Calculated properties

Si self-diffusion along the Σ3 (112)[1-10] symmetric tilt grain boundary in diamond-cubic Si, charge 0; GGA-PBEsol (remark: not checked against measurements); energy required to form a Si vacancy 2.91 eV; formation energy E_f of the Si self-interstitial defect 1.97 eV